Calculated properties

Formula	Space group	Case	Method	Remark	Result
BaCrO4	Pnma	electrons	r2SCAN + spin-orbit coupling	The electrons are so heavy that they may hop rather than move in bands, which the calculation assumes	thermopower S with 1e+18 carriers/cm³ at 600 K -857 μV/K; thermopower S with 1e+19 carriers/cm³ at 600 K -659 μV/K; thermopower S with 1e+20 carriers/cm³ at 600 K -460 μV/K; thermopower S with 1e+21 carriers/cm³ at 600 K -262 μV/K
PdPtS$_2$	Pmmm, orthorhombic	-	r²SCAN	-	formation enthalpy -0.50 eV atom⁻¹